{"formula": "hydroxylated α-cristobalite SiO2(101) with 4.9 single silanols per nm²", "case": "reaction O-Ni(iPr-amd)* + H2S → O-Ni(SH)* + HiPr-amd (co-reactant's ligand exchange; following O-H* + Ni(iPr-amd)2 → O-Ni(iPr-amd)* + HiPr-amd; the grafted Ni is bonded to one O and one OH of the surface; iPr-amd = N,N'-diisopropylacetamidinato), 1.63 nm² cell", "xc": "r2SCAN+rVV10", "remark": "the reference surface isn't in its lowest form; the reference surface relaxed to a lower form", "R(Ni-S) in the transition-state geometry, new bond [Å]": 2.19, "R(H-O) in the transition-state geometry, new bond [Å]": 1.09, "R(H-N) in the transition-state geometry, new bond [Å]": 1.54, "TS bond length of the S–H bond that is cleaved [Å]": 1.80, "TS bond length of the O–H bond that is cleaved [Å]": 1.09, "TS bond length of the shorter of the two Ni–N bonds that are cleaved [Å]": 1.90}
{"formula": "SiH3Cl adsorbed on Ru/Si-terminated CsCl-type RuSi(110) precovered with 3.1 PF3 per nm²", "case": "0.97 nm² cell", "xc": "rev-vdW-DF2", "remark": "this method missed its lab check on clean surfaces; it may split as it lands", "adsorption energy, with more negative values meaning stronger binding [eV]": -1.33}
{"formula": "reaction Al(CH3CH(CH2)CH3)2(iPr-amd)* → Al(CH3CH(CH2)CH3)2* + iPr-amd* on Al/Cu-terminated η2-CuAl(001) (axes b < c < a)", "case": "iPr-amd: N,N'-diisopropylacetamidinate", "xc": "optB88-vdW//rev-vdW-DF2", "remark": "this method puts whole depositions too far uphill", "reaction energy with each species adsorbed separately [eV]": -0.45}
{"formula": "gas-phase dissociative electron attachment e⁻ + Sc(NH2)(NEtMe)2 → Sc(NEtMe)2 + NH2⁻", "xc": "B2GP-PLYP-D3(BJ)//ωB97X-D3(BJ)", "remark": "not checked against measurements", "thermochemical threshold at 0 K [eV]": 3.68}
{"formula": "rhombohedral Bi2Te3", "case": "Ni_i defect", "xc": "HSE06", "remark": "a lower state may be missing; a charge may not be stable; a further charge may be stable; this method missed its lab check", "highest stable charge state [e]": 2}
{"formula": "hydrogen at an interstitial site near the junction of orthorhombic-phase HfO2(100) and amorphous SiO2", "case": "6.1 Å into the orthorhombic HfO2 from interface 2, bonded to 1 O at charge +1, bonded to 2 Hf at charge -1", "xc": "HSE06", "remark": "one site in one model; shallow levels aren't counted; its depth differs with its charge", "stable charge state with the Fermi level at the VBM of orthorhombic HfO2 [e]": 1, "stable charge state with the Fermi level at the CBM of orthorhombic HfO2 [e]": -1}
{"formula": "HfO2", "sg": "Pca21", "case": "Sr on Hf's site next to a vacancy of O, charge +1, spin 1/2, on the O site with 3 Hf at a mean 2.10 Å, about C1 symmetry, nucleus: Hf with 7 O at 2.07 to 2.23 Å, 2.07 Å from the atom with the most spin", "xc": "PBEsol on HSE06 geometries", "remark": "this charge is never the stable one; the electron may be partly the host's own", "Voronoi spin population of the atom [electrons]": -0.003}
{"formula": "Al(N(CH3)2)2(CH3) adsorbed on Al-terminated D023-ZrAl3(110)", "xc": "optB88-vdW//rev-vdW-DF2", "remark": "the same calculation in rev-vdW-DF2 missed its lab check", "adsorption energy, with more negative values meaning stronger binding [eV]": -2.84, "formation energy referenced to solid Al and gas-phase CH4, NH3 and H2 [eV]": 0.78}
{"formula": "SiH2Cl2* → SiH2Cl* + Cl* on CoSi(100) (Co/Si-terminated) with 3.2 nm⁻² of preadsorbed N,N'-dimethylacetamidinate", "case": "1.56 nm² cell, Me-amd: N,N'-dimethylacetamidinate", "xc": "rev-vdW-DF2", "remark": "the layer has a lower arrangement that the search missed", "length of the breaking Si-Cl bond in the transition state [Å]": 2.52, "imaginary frequency of the transition state (magnitude, rigid slab) [cm⁻¹]": 54, "net QTAIM charge on the adsorbate in the transition state [e]": -0.73, "ZPE correction to the forward barrier [eV]": -0.01}
{"formula": "dissociation of adsorbed Si2H6 into adsorbed SiH3SiH2 and adsorbed H on Ni-terminated δ-Ni2Si(100), axes ordered b < a < c, at a CO precoverage of 5.7 nm⁻²", "case": "1.05 nm² cell", "xc": "harmonic transition-state theory on rev-vdW-DF2", "remark": "this method missed its lab check on clean surfaces' barriers; the layer rearranges into a higher form than its reference, and a lower one may exist", "log10 of the reverse rate constant in s⁻¹ at 300 °C, per site at unit coverages": 9.8}
{"formula": "V_As near the interface of coherently strained In0.5Al0.5As on In0.5Ga0.5As(001)", "case": "3.7 Å into the In0.5Ga0.5As from interface 1, at a site bonded to 2 Ga + 2 In, Fermi level at the VBM of In0.5Ga0.5As, against grey As", "xc": "HSE06", "remark": "one site in one model; not converged with the cell's size; not checked against measurements", "defect formation energy in charge state -1 [eV]": 3.58}
{"formula": "perovskite SrZrO3 with 1 Ga substituting for Zr and 1 H interstitial per 8 formula units", "case": "lowest arrangement found, stress-free, space group P1, pseudocubic axes a ≤ b ≤ c, single domain at 0 K and fixed strain", "xc": "LDA", "remark": "the same calculation in r2SCAN+rVV10 missed its lab check; the cell is polar, so this may be a frozen ferroelectric's response", "minimum principal static relative permittivity": 27.0, "intermediate principal static relative permittivity": 28.4, "largest eigenvalue of the static dielectric tensor": 37.8}